Calculated properties

Calculations on alpha-ZnSO4 with DFT-r2SCAN yield a bandgap pressure coefficient α_P of 61.1 meV/GPa, a calculated derivative of the band gap with respect to ln V of -4.71 eV, a calculated rate of change of the minimum vertical gap with the natural logarithm of volume of -4.91 eV and an inverse volume compressibility of 77.2 GPa.
Calculations on spinel CdY2Se4 with r2SCAN+rVV10 yield a bandgap pressure coefficient α_P of -13.2 meV/GPa, a calculated derivative of the band gap with respect to ln V of 0.79 eV, a calculated rate of change of the minimum vertical gap with the natural logarithm of volume of 0.79 eV and an inverse volume compressibility of 59.9 GPa.
Calculations on VFeLaCaO6 (Pc, #7) with r2SCAN+U yield a bandgap pressure coefficient α_P of -9.7 meV/GPa, a calculated derivative of the band gap with respect to ln V of 1.78 eV, a calculated rate of change of the minimum vertical gap with the natural logarithm of volume of 1.70 eV, a logarithmic derivative of the magnetic moment with respect to volume of 0.14 and an inverse volume compressibility of 183 GPa.
With DFT-r2SCAN, we obtain for Nd4Si3S12 (R3c, #161) (remark: 4f levels left out) a bandgap pressure coefficient α_P of 2.7 meV/GPa, a calculated derivative of the band gap with respect to ln V of -0.16 eV, a calculated rate of change of the minimum vertical gap with the natural logarithm of volume of -0.16 eV and an inverse volume compressibility of 59.5 GPa.
With r2SCAN+rVV10, we obtain for Ag2HgSiSe4 (I-42m) a bandgap pressure coefficient α_P of 45.0 meV/GPa, a calculated derivative of the band gap with respect to ln V of -2.59 eV, a calculated rate of change of the minimum vertical gap with the natural logarithm of volume of -2.17 eV and an inverse volume compressibility of 57.6 GPa.
Calculations on AlAuTe2 (P4_2/m, #84) with r2SCAN+rVV10 yield a bandgap pressure coefficient α_P of -281 meV/GPa, a calculated derivative of the band gap with respect to ln V of 4.09 eV, a calculated rate of change of the minimum vertical gap with the natural logarithm of volume of 2.44 eV and an inverse volume compressibility of 14.6 GPa.
With r2SCAN+rVV10, we obtain for DyTlP2Se6 (P2_1, #4) (remark: 4f levels left out) a bandgap pressure coefficient α_P of -104 meV/GPa, a calculated derivative of the band gap with respect to ln V of 3.00 eV, a calculated rate of change of the minimum vertical gap with the natural logarithm of volume of 2.61 eV and an inverse volume compressibility of 28.9 GPa.
With r2SCAN+rVV10, we obtain for CaRb4Br6 (R-3c, #167) a bandgap pressure coefficient α_P of 150 meV/GPa, a calculated derivative of the band gap with respect to ln V of -2.41 eV, a calculated rate of change of the minimum vertical gap with the natural logarithm of volume of -2.38 eV and an inverse volume compressibility of 16.0 GPa.
With DFT-r2SCAN, we obtain for BaPt2S3 (P41212) a bandgap pressure coefficient α_P of 45.8 meV/GPa, a calculated derivative of the band gap with respect to ln V of -3.21 eV and an inverse volume compressibility of 70.1 GPa.
With r2SCAN+rVV10, we obtain for Fe(C3H6O)2(SCN)2 (P-1) a bandgap pressure coefficient α_P of -51.9 meV/GPa, a calculated derivative of the band gap with respect to ln V of 0.70 eV, a calculated rate of change of the minimum vertical gap with the natural logarithm of volume of 0.73 eV, a logarithmic derivative of the magnetic moment with respect to volume of -0.03 and an inverse volume compressibility of 13.5 GPa.
With DFT-r2SCAN, we obtain for Cu2O (I41/amd) a bandgap pressure coefficient α_P of -30.1 meV/GPa, a calculated derivative of the band gap with respect to ln V of 1.80 eV, a calculated rate of change of the minimum vertical gap with the natural logarithm of volume of 2.33 eV and an inverse volume compressibility of 59.8 GPa. In experiments on Cu2O (Pn-3m), the bulk modulus is 105 GPa.
With DFT-r2SCAN, we obtain for Ca2Ga2Sn2O9 (Pbcn) a bandgap pressure coefficient α_P of 51.0 meV/GPa, a calculated derivative of the band gap with respect to ln V of -6.42 eV, a calculated rate of change of the minimum vertical gap with the natural logarithm of volume of -6.42 eV and an inverse volume compressibility of 126 GPa.
With r2SCAN+rVV10, we obtain for Sr4P2Te (Fd-3m) a bandgap pressure coefficient α_P of 10.7 meV/GPa, a calculated derivative of the band gap with respect to ln V of -0.35 eV, a calculated rate of change of the minimum vertical gap with the natural logarithm of volume of -0.41 eV and an inverse volume compressibility of 32.8 GPa.
Calculations on HgK6Se4 (P6_3mc, #186) with r2SCAN+rVV10 yield a bandgap pressure coefficient α_P of 4.8 meV/GPa, a calculated derivative of the band gap with respect to ln V of -0.10 eV, a calculated rate of change of the minimum vertical gap with the natural logarithm of volume of -0.10 eV and an inverse volume compressibility of 20.1 GPa.
Calculations on InCd2AgS4 (I-42m, #121) with r2SCAN+rVV10 yield a bandgap pressure coefficient α_P of 26.2 meV/GPa, a calculated derivative of the band gap with respect to ln V of -1.64 eV, a calculated rate of change of the minimum vertical gap with the natural logarithm of volume of -1.64 eV and an inverse volume compressibility of 62.7 GPa.
Calculations on Bi2BaF8 (C2/m, #12) with DFT-r2SCAN yield a bandgap pressure coefficient α_P of 4.1 meV/GPa, a calculated derivative of the band gap with respect to ln V of -0.32 eV, a calculated rate of change of the minimum vertical gap with the natural logarithm of volume of -0.84 eV and an inverse volume compressibility of 76.7 GPa.
Calculations on CoGeS (P2_1/c, #14) with DFT-r2SCAN yield a bandgap pressure coefficient α_P of 7.9 meV/GPa, a calculated derivative of the band gap with respect to ln V of -1.09 eV and an inverse volume compressibility of 138 GPa.
With r2SCAN+rVV10, we obtain for Sr5As2OS (P4/mmm, #123) a bandgap pressure coefficient α_P of -29.4 meV/GPa, a calculated derivative of the band gap with respect to ln V of 1.49 eV, a calculated rate of change of the minimum vertical gap with the natural logarithm of volume of 1.49 eV and an inverse volume compressibility of 50.8 GPa.
With r2SCAN+U, we obtain for V2SrF6 (P-31m, #162) a bandgap pressure coefficient α_P of 25.6 meV/GPa, a calculated derivative of the band gap with respect to ln V of -1.82 eV, a calculated rate of change of the minimum vertical gap with the natural logarithm of volume of -1.90 eV, a logarithmic derivative of the magnetic moment with respect to volume of 0.08 and an inverse volume compressibility of 71.2 GPa.
With r2SCAN+rVV10, we obtain for C6H8Cl2CuN4 (P-1, #2) a bandgap pressure coefficient α_P of -130 meV/GPa, a calculated derivative of the band gap with respect to ln V of 2.28 eV, a calculated rate of change of the minimum vertical gap with the natural logarithm of volume of 1.79 eV, a logarithmic derivative of the magnetic moment with respect to volume of 0.11 and an inverse volume compressibility of 17.5 GPa.
Calculations on SnPtS (P2_13, #198) with DFT-r2SCAN yield a bandgap pressure coefficient α_P of 9.8 meV/GPa, a calculated derivative of the band gap with respect to ln V of -1.22 eV, a calculated rate of change of the minimum vertical gap with the natural logarithm of volume of -1.10 eV and an inverse volume compressibility of 124 GPa.
With DFT-r2SCAN, we obtain for SrMg3TiN4 (Cm) a bandgap pressure coefficient α_P of 7.4 meV/GPa, a calculated derivative of the band gap with respect to ln V of -0.84 eV, a calculated rate of change of the minimum vertical gap with the natural logarithm of volume of -3.47 eV and an inverse volume compressibility of 114 GPa.
With DFT-r2SCAN, we obtain for BaBiF5 (C2/c) a bandgap pressure coefficient α_P of 18.0 meV/GPa, a calculated derivative of the band gap with respect to ln V of -1.26 eV, a calculated rate of change of the minimum vertical gap with the natural logarithm of volume of -1.25 eV and an inverse volume compressibility of 69.7 GPa.
With r2SCAN+rVV10, we obtain for AuCsBr6 (P-1, #2) a bandgap pressure coefficient α_P of -22.4 meV/GPa, a calculated derivative of the band gap with respect to ln V of 0.25 eV, a calculated rate of change of the minimum vertical gap with the natural logarithm of volume of 0.82 eV and an inverse volume compressibility of 11.3 GPa.
With r2SCAN+rVV10, we obtain for Bi2TeSe2 (R3m, #160) a bandgap pressure coefficient α_P of -149 meV/GPa, a calculated derivative of the band gap with respect to ln V of 4.46 eV, a calculated rate of change of the minimum vertical gap with the natural logarithm of volume of 4.46 eV and an inverse volume compressibility of 29.9 GPa.
Calculations on C2H5CdN3O5S (P-1, #2) with r2SCAN+rVV10 yield a bandgap pressure coefficient α_P of -30.3 meV/GPa, a calculated derivative of the band gap with respect to ln V of 0.65 eV and an inverse volume compressibility of 21.5 GPa.
With DFT-r2SCAN, we obtain for IrSc6O12 (R-3, #148) a bandgap pressure coefficient α_P of -1.4 meV/GPa, a calculated derivative of the band gap with respect to ln V of 0.25 eV, a calculated rate of change of the minimum vertical gap with the natural logarithm of volume of 0.21 eV, a logarithmic derivative of the magnetic moment with respect to volume of 0.09 and an inverse volume compressibility of 178 GPa.
Calculations on C18H20CuN6O8 (P-1, #2) with r2SCAN+rVV10 yield a bandgap pressure coefficient α_P of -112 meV/GPa, a calculated derivative of the band gap with respect to ln V of 1.88 eV, a calculated rate of change of the minimum vertical gap with the natural logarithm of volume of 1.85 eV and an inverse volume compressibility of 16.8 GPa.
With DFT-r2SCAN, we obtain for GdLi2IO6 (R-3, #148) a bandgap pressure coefficient α_P of 36.8 meV/GPa, a calculated derivative of the band gap with respect to ln V of -4.13 eV, a calculated rate of change of the minimum vertical gap with the natural logarithm of volume of -5.43 eV, a logarithmic derivative of the magnetic moment with respect to volume of 0.01 and an inverse volume compressibility of 112 GPa.
Calculations on Zn4Eu8Ba5O21 (I4/m, #87) with DFT-r2SCAN yield a bandgap pressure coefficient α_P of 5.0 meV/GPa, a calculated derivative of the band gap with respect to ln V of -0.61 eV, a calculated rate of change of the minimum vertical gap with the natural logarithm of volume of -0.61 eV, a logarithmic derivative of the magnetic moment with respect to volume of 0.14 and an inverse volume compressibility of 121 GPa.
Calculations on ZrAg3Y3Te8 (R-3m, #166) with r2SCAN+rVV10 yield a bandgap pressure coefficient α_P of -56.2 meV/GPa, a calculated derivative of the band gap with respect to ln V of 2.64 eV, a calculated rate of change of the minimum vertical gap with the natural logarithm of volume of 2.30 eV and an inverse volume compressibility of 47.1 GPa.
Calculations on Mn2AlCr3S8 (R-3m) with DFT-r2SCAN yield a bandgap pressure coefficient α_P of -11.3 meV/GPa, a calculated derivative of the band gap with respect to ln V of 1.00 eV, a calculated rate of change of the minimum vertical gap with the natural logarithm of volume of 3.30 eV, a logarithmic derivative of the magnetic moment with respect to volume of 0.29 and an inverse volume compressibility of 89.0 GPa.